First-principles data

An O atom (neighbours Ga at 1.85 Å (which has 4 O), Ga at 1.94 Å (5 O), Ga at 1.99 Å (4 O), Ga at 2.25 Å (5 O)) in gallium zinc oxide (amorphous, 2 Ga per 1 Zn) (defect-free quenched configuration #4, spectral broadening 1 eV, measured ZnO peak used as the energy calibration standard) was studied in r2SCAN with a full core hole (remark: not checked against measurements; a learned potential made the glass), where its peak cross-section of the O K-edge absorption (1st of 4 peaks) equals 1.36 Mb, its peak cross-section of the O K-edge absorption (2nd of 4 peaks) equals 1.01 Mb, its peak cross-section of the O K-edge absorption (3rd of 4 peaks) equals 0.96 Mb and its peak cross-section of the O K-edge absorption (4th of 4 peaks) equals 0.36 Mb.
An O atom (neighbours Zn at 1.92 Å (which has 4 O), Zn at 1.96 Å (4 O), In at 2.05 Å (5 O), In at 2.40 Å (6 O)) in amorphous In-Zn oxide (In:Zn = 1:2) (defect-free, quenched sample 7, 1 eV broadening, energy scale calibrated to ZnO's measured peak) was studied in LAK with a full core hole on r2SCAN geometries (remark: not checked against measurements; a learned potential made the glass), where its peak cross-section of the O K-edge absorption (1st of 3 peaks) equals 0.90 Mb, its peak cross-section of the O K-edge absorption (2nd of 3 peaks) equals 0.77 Mb and its peak cross-section of the O K-edge absorption (3rd of 3 peaks) equals 0.51 Mb.